Computed values

Crystal & System & Functional & Remark & Result \\
\hline
perovskite BaTiO$_3$ supercell of 8 formula units with 1 Ba replaced by Bi and another 1 by Na & lowest arrangement found, stress-free, space group Cm, pseudocubic axes a ≤ b ≤ c & PBEsol on r2SCAN+rVV10 geometries & not checked against measurements; functionals give different space groups & mean Born dynamical charge of barium in the a direction 2.76 e; mean Born charge of barium in the b direction 2.76 e; average c-axis Born charge of barium 2.86 e; mean Born dynamical charge of bismuth in the a direction 4.68 e; mean Born charge of bismuth in the b direction 4.68 e; average c-axis Born charge of bismuth 3.90 e \\
(111) superlattice composed of the perovskites BaTiO$_3$ and CaTiO$_3$ & 1 and 1 cation planes in turn, stress-free, space group R3, pseudocubic axes a ≤ b ≤ c & PBEsol on r2SCAN+rVV10 geometries & not checked against measurements & mean Born dynamical charge of barium in the a direction 2.73 e; mean Born charge of barium in the b direction 2.73 e; average c-axis Born charge of barium 2.73 e; mean Born dynamical charge of calcium in the a direction 2.57 e; mean Born charge of calcium in the b direction 2.57 e; average c-axis Born charge of calcium 2.57 e \\